Simulation summary

r2SCAN run on MoW2TaN4(11-20) surface (P-6m2), 5.7 Å thick film finished: mean distance to the nearest neighbour = 2.050 Å, distance between the film's outermost nuclei = 4.238 Å, shortest distance between two atoms = 2.017 Å